Calculated properties

HSE06+SOC run on GaP0.6875Sb0.3125/GaP0.5Sb0.5 on GaAs(001) (remark: the electron barrier from the first layer into the second and hole barrier from the first layer into the second missed their lab checks) finished: CBO (GaP0.5Sb0.5 relative to GaP0.6875Sb0.3125) = -0.088 eV